Calculated properties

Crystal  System  Method  Remark  Incorporation energy relative to the isolated gas species (negative if bound) [eV]
hydrogen-free a-SiOC containing 9 at.% carbon (Si₄₂C₁₀O₆₄ cell)  one Ar atom, at one cell's lowest site, centred 3.4 Å from the nearest atom of the undisturbed glass, closest contact Ar to O 3.41 Å  rev-vdW-DF2 on r2SCAN+rVV10 geometries  not checked against measurements; the glass is a bond-switching model  -0.27